crystal & space group & functional & direction-averaged plasma frequency [eV] \\
\hline
TlTe & I4/mcm & r2SCAN+rVV10, from the Fermi surface & 2.26 \\
Cs2AuCl4 & #2 & r2SCAN, from the Fermi surface & 2.39 \\
Ti3P & #82 & r2SCAN, from the Fermi surface & 1.44 \\
Sc3Cd4 & R-3 & r2SCAN, from the Fermi surface & 3.12 \\
Pa3Ir & #121 & r2SCAN, from the Fermi surface & 2.05 \\
NiBi2Se & #166 & PBEsol, from the Fermi surface & 3.35 \\
RhCuBe2 & #123 & r2SCAN, from the Fermi surface & 6.69 \\
La3Ac3B2N7 & #8 & r2SCAN+rVV10, from the Fermi surface & 1.38 \\